First-principles data

At the ωB97M-V//ωB97X-D3(BJ) level, the gas-phase dissociation OCH2CF3 → CF3CHO + H (parent molecule: 2,2,2-trifluoroethoxyl radical) (remark: not checked against measurements) shows a bond dissociation energy at 0 K of 1.06 eV.